Computed values

formula; symmetry; case; functional; remark; result
gaseous GeH(OMe); -; name: hydrido(methoxo)germanium; ωB97M-V without VV10//ωB97X-D3(BJ); not checked against measurements; mean static electronic polarisability 7.69 Å³
wurtzite aluminum nitride; P63mc; complex of interstitial hydrogen and carbon on the nitrogen site, charge +1, spin 1/2, about Cs symmetry, nucleus: Al with 3 N at 1.87 to 1.88 Å and 1 C at 2.00 Å, 2.0 Å from the atom with the most spin; DD-PBE0 on HSE06 geometries; -; "aluminum-27 nuclear quadrupole coupling eQV_zz/h 7.57 MHz; N↑ − N↓ in the atom's Voronoi cell -0.003 electrons"
low-cristobalite SiO2(101) (single-silanol coverage: 4.9 nm⁻²); -; band of the O-H stretch of weakly hydrogen-bonded OH bonded to Si (one mode per cell) at the reacting site after the step O-H* + SiH3(NiPr2) → O-SiH3* + HNiPr2, 1.6 nm² surface cell; r2SCAN+rVV10; the product may have lower forms; "mean length of the bonds involved in the stretch 0.964 Å; longitudinal interatomic force constant (Cartesian IFC) of the bond 49.2 eV/Å²; H···O H-bond distance 2.46 Å"
aqueous Si-O scission with H2F3⁻ as the etching species (SiF3-OSiH3 cluster for SiO2); -; associative attack at 1 molar etchant, with 3 more water molecules included explicitly; ωB97M-V/SMD//B3LYP-D4; this method missed its lab check; "gas-phase electronic term ΔE‡_gas of the Gibbs energy of activation at 25 °C 61.2 kJ/mol; solvation part of ΔG_act (continuum model, T = 25 °C) -42.3 kJ/mol; ZPE contribution to ΔG‡ at 25 °C 0.5 kJ/mol; thermal enthalpy contribution to the Gibbs free energy of activation at 25 °C -2.3 kJ/mol; ΔG‡ − ΔH‡ at 25 °C (entropic term, −TΔS‡) 7.5 kJ/mol"
clean (111) facet of Cu; -; reaction AlH3(NMe3) → AlH3* + NMe3* (AlH3(NMe3) = trihydrido(trimethylamine)aluminium), surface cell area 0.88 nm²; optB88-vdW//r2SCAN+rVV10; "r2SCAN+rVV10 missed its lab check on barriers; the saddle may be that of another motion"; "reaction barrier from the adsorbed state 0.69 eV; ΔE‡ relative to the separated reactants -0.73 eV"
gas-phase ion-pair formation e⁻ + BMe2(O2CH) → BMe2⁺ + O2CH⁻ + e⁻; -; -; B2GP-PLYP-D3(BJ)//ωB97X-D3(BJ); not checked against measurements; minimum energy thermochemically required for the reaction at 0 K 8.12 eV
magnesium-doped tetragonal ZrO2 (space group P42/nmc) with Mg on 6.25% of its cation sites and compensating vacancies on 3.12% of its O sites; -; polar-phase (001) in-plane lattice, ε∥ = 0%, this phase in its lowest-energy epitaxial orientation, single quasirandom Zr30Mg2O62 supercell; DFT-PBEsol; "not checked against measurements; the tetragonal cell is distorted, and is tetragonal only on average"; "min(apc, bpc, cpc) 5.056 Å; intermediate axis length of the pseudocubic unit cell 5.062 Å; largest pseudocubic lattice parameter 5.228 Å"
reaction of adsorbed Zn(C2H5)2 with adsorbed MoOF4 to form adsorbed Zn(C2H5)2F and MoOF3 on Mo(110); -; -; harmonic transition-state theory on r2SCAN+rVV10//rev-vdW-DF2; "the same calculation in rev-vdW-DF2 missed its lab check on barriers; the barrier may be too low, as DFT didn't follow the whole path"; "200 °C forward rate constant per site at unit coverages, log10(k/s⁻¹) 10.2; 300 °C forward rate constant per site at unit coverages, log10(k/s⁻¹) 10.7; 400 °C forward rate constant per site at unit coverages, log10(k/s⁻¹) 11.0"
Si(100)(2×1) with two Cl atoms per dimer (one on each Si); -; "etch step (*O)(*Si)(*SiCl)SiCl + Cl2(g) → (*Si)(*SiCl)SiCl2 + *OCl (Cl2 breaking the Si-O back bond; O inserted in one of its back bonds), cell area 1.18 nm²"; r2SCAN+rVV10; not checked against measurements; reaction energy from separated reactants to product 1.93 eV
gaseous phosphorus trifluoride (PF3); -; P atom (bonded to 3 F), isolated-molecule calculation; r2SCAN on r2SCAN+rVV10 geometries; -; "initial-state Bader charge of P (no core hole) 2.40 e; final-state Bader charge of P, including the core-hole charge 2.65 e"
an adatom of Li on free-standing monolayer 2H-WS2; -; -; r2SCAN+rVV10; -; thermodynamically stable charge state with the Fermi level at mid-gap 1 e
the aqueous oxidation of the Si-Ge bond of Si(GeH3)2F-GeH3 (a cluster model of SiGe) by peracetic acid; -; 3 further explicit waters, etchant at 1 mol/L, multistep oxidation; LC-ωPBE-D3(BJ)/SMD//B3LYP-D4; "this method missed its lab check; ωB97M-V's barriers for Ge and SiGe are far above those from measured etch rates"; "Gibbs free energy barrier at 25 °C (largest rise from the reactants or any preceding minimum) 99.0 kJ/mol; decadic logarithm of the Eyring–Polanyi rate per bond in s⁻¹ at 25 °C with etchant at 1 mol dm⁻³ -4.6"
free-standing (110) slab of tetragonal (P42/nmc) ZrO2 with 6 cation layers; -; indexed with a = 3.6 Å, b = 3.6 Å, c = 5.2 Å, coverage of 4 H2O per 26 Å² on each surface; one-shot HSE06 on r2SCAN+rVV10 orbitals and geometries; not checked against measurements; "energy with respect to the bulk monoclinic (P21/c) phase and isolated H2O at 0 K -111.2 meV per cation; bulk energy of the parent phase with respect to monoclinic P21/c bulk 96.6 meV per cation"
zincblende boron phosphide; -; interstitial chromium; DFT-HSE06; "a lower state may be missing; less sure for a partly filled d or f shell; this method missed its lab check"; "trap level Et − Ev (+/0) 0.78 eV; trap depth Ec − Et (+/0) 1.18 eV"
the reaction HCN* → CN* + H* on Si-terminated tetragonal WSi2(112); -; -; harmonic transition-state theory on RPBE//rev-vdW-DF2; -; "log₁₀(k_−1/s⁻¹), reverse step, per site with θ = 1 for each reacting adsorbate, T = 300 °C -1.3; log10 of the reactive uptake coefficient per gas-surface collision at T = 300 °C -5.5"
freestanding (111)-oriented HfO2 thin film 8 cation layers thick, cut from the ferroelectric orthorhombic Pca2_1 phase; -; c-axis polarization, substitution of 2 F for one O on both sides of the slab (4 per side, cell area 45 Å²); one-shot HSE06 on r2SCAN+rVV10 orbitals and geometries; "not checked against measurements; includes the effect of the field from its faces' net charge"; "surface excess energy per unit area, averaged over the top and bottom surfaces and referenced to the crystal and free HF and H2O at 0 K -0.751 J/m²; E − E_ref (ref.: bulk monoclinic P21/c with isolated HF and H2O at 0 K) -59.7 meV per cation; formation energy of the F-substituted slab from the clean slab and HF with loss of H2O, per O replaced by 2 F (negative if favourable) -1.545 eV"
isolated neutral Al–Au atom pair; -; zero of energy at infinitely separated atoms, lowest electronic state obtained; scalar-relativistic ωB97M-V; not checked against measurements; "interaction energy at a separation of 0.6 Å 833.9 eV; interaction energy at a separation of 0.7 Å 494.7 eV; interaction energy at a separation of 0.8 Å 306.9 eV; interaction energy at a separation of 0.9 Å 194.8 eV; interaction energy at a separation of 1 Å 123.4 eV; interaction energy at a separation of 1.1 Å 77.90 eV"
orthorhombic HfO2(100) on amorphous SiO2; -; "Hf atom (bonded to 6 O at 2.04 to 2.28 Å; 0.9 Å into the orthorhombic HfO2 from the interface) in a stack"; r2SCAN ΔSCF on HSE06 geometries; "atoms' shifts narrowly missed their lab check; one small model of the interface; the frozen core made Hf's shifts 21% too large in test molecules"; Hf 4f binding energy shift with respect to the average peak position within the orthorhombic HfO2 0.49 eV
amorphous HfO2 between Ru(0001) electrodes; -; "Hf atom (bonded to 5 O at 2.09 to 2.15 Å and 2 Ru at 2.86 to 3.27 Å; 2.0 Å from the defect's centre; 2.6 Å into the amorphous HfO2 from the electrode's outer plane) at an O vacancy (2.2 Å into the amorphous HfO2 from the electrode's outer plane) in a stack"; PBEsol ΔSCF on r2SCAN geometries; "atoms' shifts narrowly missed their lab check; one small model of the interface; the stack has a lower, rebuilt form; includes a wider rearrangement of the stack; a final state screened by an electron from the metal, up to 1 eV under the poorly screened one; the oxide's binding energies are probably too high"; ΔEB(Hf 4f) relative to HfF4 vapor (solid referred to the Fermi level, vapor to the vacuum level) -9.13 eV
Mg substituting for Al at the Σ5 (210)[001] symmetric tilt grain boundary in L12 Al3Sc; -; one solute atom per 1.12 nm²; RPBE; not checked against measurements; change in ideal work of separation per segregant atom, Rice-Wang thermodynamic model, segregant at its most favourable site on either fracture surface (negative if embrittling) -0.34 eV
amorphous In-Mg-O (In:Mg = 5:1); -; -; DFT-HSE06; "a learned potential made the glass; not checked against measurements"; mean electron effective mass, me* 0.231 m₀
gaseous SeH(vinyl); -; name: hydrido(vinyl)selenium; binary-encounter-Bethe (BEB) theory on Hartree-Fock orbitals with an ωB97M-V threshold; not checked against measurements; "total cross section for ionization by electron impact at 70 eV 9.31 Å²; total cross section for ionization by electron impact at 100 eV 8.81 Å²; total cross section for ionization by electron impact at 200 eV 6.71 Å²; total cross section for ionization by electron impact at 500 eV 3.81 Å²; total cross section for ionization by electron impact at 1000 eV 2.28 Å²"
GaSb; F-43m; antiphase boundary on (110), under 2% compressive biaxial strain in the plane, repeated every 30 Å; DFT-r2SCAN; not checked against measurements; "computed BGN 0.081 eV; valence band edge shift with respect to the perfect crystal 0.014 eV; CBM shift relative to the perfect crystal -0.067 eV"
the transition state of the gas-phase oxidative addition Ir(CH2CHCH2)(CO)2 + HCl → IrH(CH2CHCH2)Cl(CO)2; -; singlet path; ωB97X-D3(BJ); -; "magnitude of the imaginary vibrational frequency 612 cm⁻¹; Hirshfeld charge of the first reactant fragment 0.15 e"
H/Si(001)-(2×1), H-covered everywhere but the reaction site; -; "reaction SbH3(g) → SbH2* + H* (dissociative adsorption; SbH2 goes to the Ge atom and H to the Si atom) at the two atoms of one dimer (bare Si and bare Ge), 2.36 nm² supercell"; ωB97M-V//r2SCAN+rVV10 with a CCSD(T) cluster correction; r2SCAN+rVV10 missed its lab check on barriers; "energy barrier measured from the adsorbed state 0.44 eV; ΔETS with reactants at infinite separation as reference -0.41 eV; ΔE‡_rev 2.24 eV"
ZrAl3-type Pd3In; I4/mmm; r2SCAN structure; DFT-PBEsol; -; average Fermi velocity 5.59 ×10⁵ m/s
amorphous In-Ga-Zn oxide (In:Ga:Zn = 1:3:2); -; "O atom (bonded to 1 Ga and 3 Zn; 3.34 Å from the defect) at an O vacancy (charge 0; the missing O was bonded to 1 In, 1 Ga and 1 Zn; nearest metals Zn at 1.5 Å, Ga at 1.6 Å, In at 2.5 Å, Ga at 3.1 Å and Ga at 3.1 Å)"; DFT-r2SCAN; "such values missed their lab check; a learned potential made the glass"; "¹⁷O quadrupolar coupling constant C_Q -2.80 MHz; electric field gradient asymmetry parameter 0.59"
clean (0001) facet of Ru; -; "reaction [S]* + HfCp(NMe2)3 → NMe2* + [S]Hf(C5H5)(NMe2)2* (HfCp(NMe2)3 = (cyclopentadienyl)tris(dimethylamido)hafnium) at a full inhibitor layer of benzenethiol (bound by PhSH → C6H5* + S* + ½ H2; 1.9 per nm²), 1.57 nm² supercell, gas pressure 10 Pa"; transition-state theory on r2SCAN+rVV10; "not checked against measurements; from a constrained structure, not a true saddle; with estimated vibrations"; "activation energy of the reaction from the adsorbed state, from the local Arrhenius slope at 250 °C 1.76 eV; log10 of the frequency factor for reaction of the adsorbed molecule in s⁻¹ at 250 °C 8.4; log10 k_fwd (k_fwd in s⁻¹, adsorbed reactant) at 250 °C -8.6; base-10 logarithm of the reverse rate coefficient in s⁻¹ at 250 °C 2.7; log10(r_fwd / s⁻¹) per site at 250 °C, reverse reaction neglected -15.6"
gas-phase dissociative electron attachment e⁻ + RuMeF → RuF⁻ + CH3; -; -; r2SCAN-D4//ωB97X-D3(BJ); not checked against measurements; minimum energy thermochemically required for the reaction at 0 K 1.10 eV
conversion of [Co(H2O)6]²⁺ to [Co(C2H7NO)(H2O)4]²⁺ in water with uptake of one C2H7NO and loss of 2 H2O; -; ligand, in any protonation state: ethanolamine; ωB97M-V/SMD//B3LYP-D4 with no outer waters; "this method missed its lab check; the method's mean absolute error on like measurements is 8.1 log units"; "log₁₀ K_bind (25 °C) 6.8; standard reaction Gibbs energy at 25 °C -38.7 kJ/mol"
InGaZnO4 (amorphous); -; "O atom (bonded to 1 In, 1 Ga and 2 Zn; to 1 Ga and 3 Zn without the defect; 2.18 Å from the defect) at an O vacancy (charge +2; the missing O was bonded to 2 In, 1 Ga and 1 Zn; nearest metals In at 2.3 Å, In at 2.3 Å, Zn at 2.5 Å, Ga at 2.9 Å and Ga at 3.2 Å)"; HSE06 on r2SCAN geometries; "such values missed their lab check; a learned potential made the glass"; ¹⁷O quadrupolar coupling constant C_Q 2.87 MHz
HfO2/SiO2 on Si(001); -; "O atom (bonded to 2 Si at 1.64 to 1.66 Å with an angle of 140°; 5.8 Å from the defect's centre; 1.0 Å into the amorphous SiO2 from the Si/SiO2 interface at the channel's upper face) at interstitial H (charge +1; 0.9 Å into the Si from the Si/SiO2 interface at the channel's upper face) in a stack"; HSE06 ΔSCF; "atoms' shifts narrowly missed their lab check; one small model of the interface"; O 1s core-level shift (CLS) referenced to the same atom in the defect-free cell 0.24 eV